[r²SCAN] Ca2Rh3CuGe4 [P-4m2]: elastic constant (C11) = 148 GPa, elastic constant (C12) = 81.0 GPa, elastic constant (C13) = 109 GPa, elastic constant (C33) = 151 GPa, elastic constant (C44) = 34.7 GPa, elastic constant (C66) = 14.0 GPa
[r²SCAN] La4Co2Zn3 [P2/m]: elastic constant (C11) = 69.6 GPa, elastic constant (C12) = 32.7 GPa, elastic constant (C13) = 30.7 GPa, elastic constant (C22) = 75.1 GPa, elastic constant (C23) = 43.1 GPa, elastic constant (C33) = 83.6 GPa
[r²SCAN] Rb2Na4P6O18·6H2O [P-1]: elastic constant (C45) = -1.6 GPa, elastic constant (C46) = -0.8 GPa, elastic constant (C56) = -0.2 GPa
[r²SCAN] Pt5AgAs [P4/mmm]: elastic constant (C11) = 265 GPa, elastic constant (C12) = 200 GPa, elastic constant (C13) = 169 GPa, elastic constant (C33) = 258 GPa, elastic constant (C44) = 56.7 GPa, elastic constant (C66) = 98.5 GPa
[r²SCAN+U] LaMgMnSnO6 [Pc]: elastic constant (C44) = 64.1 GPa, elastic constant (C55) = 77.7 GPa, elastic constant (C66) = 81.4 GPa, elastic constant (C15) = -20.1 GPa, elastic constant (C25) = -11.0 GPa, elastic constant (C35) = -11.5 GPa
[r²SCAN] LiSrSbS3 [P21/c]: elastic constant (C46) = -1.4 GPa
[r²SCAN+rVV10] Eu2PBr [R-3m]: elastic constant (C11) = 78.2 GPa, elastic constant (C12) = 18.0 GPa, elastic constant (C13) = 23.9 GPa, elastic constant (C33) = 55.9 GPa, elastic constant (C44) = 32.7 GPa, elastic constant (C14) = 11.1 GPa
[r²SCAN+rVV10] MnOSe [Pnma]: elastic constant (C44) = 8.4 GPa, elastic constant (C55) = 12.1 GPa, elastic constant (C66) = 69.3 GPa
[r²SCAN] MgNiCu2 [P4/mmm]: elastic constant (C11) = 174 GPa, elastic constant (C12) = 102 GPa, elastic constant (C13) = 105 GPa, elastic constant (C33) = 178 GPa, elastic constant (C44) = 96.8 GPa, elastic constant (C66) = 86.9 GPa
[r²SCAN] La2Ir3CuP4 [P-4m2]: elastic constant (C11) = 251 GPa, elastic constant (C12) = 108 GPa, elastic constant (C13) = 123 GPa, elastic constant (C33) = 250 GPa, elastic constant (C44) = 79.6 GPa, elastic constant (C66) = 54.0 GPa
[r²SCAN] BiMgIO6 [P312]: elastic constant (C11) = 224 GPa, elastic constant (C12) = 104 GPa, elastic constant (C13) = 87.8 GPa, elastic constant (C33) = 175 GPa, elastic constant (C44) = 70.7 GPa, elastic constant (C15) = -24.9 GPa
[r²SCAN] Sr2ScAg3Sn4 [P-4m2]: elastic constant (C11) = 76.3 GPa, elastic constant (C12) = 46.2 GPa, elastic constant (C13) = 41.7 GPa, elastic constant (C33) = 101 GPa, elastic constant (C44) = 25.1 GPa, elastic constant (C66) = 28.2 GPa
[r²SCAN] MnFe14Co [Cmmm]: elastic constant (C11) = 220 GPa, elastic constant (C12) = 144 GPa, elastic constant (C13) = 146 GPa, elastic constant (C22) = 292 GPa, elastic constant (C23) = 69.6 GPa, elastic constant (C33) = 299 GPa
[r²SCAN] sodium orthotitanate [P-1]: elastic constant (C44) = 25.0 GPa, elastic constant (C55) = 28.5 GPa, elastic constant (C66) = 31.5 GPa, elastic constant (C14) = 1.8 GPa, elastic constant (C15) = 7.8 GPa, elastic constant (C16) = -2.3 GPa
[r²SCAN] ScPtGe [Pnma]: elastic constant (C11) = 206 GPa, elastic constant (C12) = 76.8 GPa, elastic constant (C13) = 83.9 GPa, elastic constant (C22) = 246 GPa, elastic constant (C23) = 173 GPa, elastic constant (C33) = 248 GPa
[r²SCAN+rVV10] chromium(II) hydrazinium sulfate [P-1]: elastic constant (C11) = 88.9 GPa, elastic constant (C12) = 44.0 GPa, elastic constant (C13) = 24.3 GPa, elastic constant (C22) = 64.0 GPa, elastic constant (C23) = 28.2 GPa, elastic constant (C33) = 81.4 GPa
[r²SCAN] Dy3Cu3Sb4 [I-43d]: elastic constant (C11) = 160 GPa, elastic constant (C12) = 46.5 GPa, elastic constant (C44) = 55.7 GPa
[r²SCAN] Cu3Zn2 [Fdd2]: elastic constant (C11) = 240 GPa, elastic constant (C12) = 76.6 GPa, elastic constant (C13) = 101 GPa, elastic constant (C22) = 252 GPa, elastic constant (C23) = 90.6 GPa, elastic constant (C33) = 219 GPa
[r²SCAN] RbZn(HSeO3)2Br [P2/c]: elastic constant (C46) = -0.5 GPa
[r²SCAN+rVV10] C4H9NaO7 [P-1]: elastic constant (C24) = 1.2 GPa, elastic constant (C25) = 2.3 GPa, elastic constant (C26) = 2.3 GPa, elastic constant (C34) = -0.7 GPa, elastic constant (C35) = 5.6 GPa, elastic constant (C36) = 1.0 GPa
[r²SCAN+rVV10] Sr2AgAuBi2 [P-6m2]: elastic constant (C11) = 108 GPa, elastic constant (C12) = 53.3 GPa, elastic constant (C13) = 19.2 GPa, elastic constant (C33) = 53.3 GPa, elastic constant (C44) = 23.2 GPa
[r²SCAN] Ag2In [C2/c]: elastic constant (C11) = 121 GPa, elastic constant (C12) = 68.0 GPa, elastic constant (C13) = 66.4 GPa, elastic constant (C22) = 114 GPa, elastic constant (C23) = 68.6 GPa, elastic constant (C33) = 125 GPa
[r²SCAN] Bi2RuO5 [P21/c]: elastic constant (C44) = 36.1 GPa, elastic constant (C55) = 17.8 GPa, elastic constant (C66) = 41.2 GPa, elastic constant (C15) = 1.7 GPa, elastic constant (C25) = -0.2 GPa, elastic constant (C35) = -6.1 GPa
[r²SCAN] La2Rh4ZnGe3 [P-4m2]: elastic constant (C11) = 169 GPa, elastic constant (C12) = 118 GPa, elastic constant (C13) = 121 GPa, elastic constant (C33) = 172 GPa, elastic constant (C44) = 46.0 GPa, elastic constant (C66) = 36.1 GPa
[r²SCAN] calcium selenate [Cmce]: elastic constant (C44) = 32.3 GPa, elastic constant (C55) = 39.9 GPa, elastic constant (C66) = 8.4 GPa
[r²SCAN] Ta2VAu2 [I4/mmm]: elastic constant (C11) = 266 GPa, elastic constant (C12) = 188 GPa, elastic constant (C13) = 172 GPa, elastic constant (C33) = 260 GPa, elastic constant (C44) = 46.2 GPa, elastic constant (C66) = 115 GPa
[r²SCAN] ZrIrP [Pnma]: elastic constant (C44) = 125 GPa, elastic constant (C55) = 122 GPa, elastic constant (C66) = 118 GPa
[r²SCAN+rVV10] CaSn2Te3 [Immm]: elastic constant (C44) = 15.0 GPa, elastic constant (C55) = 55.6 GPa, elastic constant (C66) = 15.3 GPa
[r²SCAN] Y2TiTaSi2 [P-4m2]: elastic constant (C11) = 156 GPa, elastic constant (C12) = 96.1 GPa, elastic constant (C13) = 60.0 GPa, elastic constant (C33) = 174 GPa, elastic constant (C44) = 68.5 GPa, elastic constant (C66) = 90.5 GPa
[r²SCAN+U] Mg2MnO4 [Cmmm]: elastic constant (C11) = 221 GPa, elastic constant (C12) = 79.7 GPa, elastic constant (C13) = 44.2 GPa, elastic constant (C22) = 257 GPa, elastic constant (C23) = 67.2 GPa, elastic constant (C33) = 368 GPa
[r²SCAN] CoRu5Al6 [Immm]: elastic constant (C44) = 133 GPa, elastic constant (C55) = 90.1 GPa, elastic constant (C66) = 131 GPa
[r²SCAN] SrFe2P2 [I4/mmm]: elastic constant (C11) = 148 GPa, elastic constant (C12) = 24.5 GPa, elastic constant (C13) = 36.4 GPa, elastic constant (C33) = 84.0 GPa, elastic constant (C44) = 37.6 GPa, elastic constant (C66) = 62.4 GPa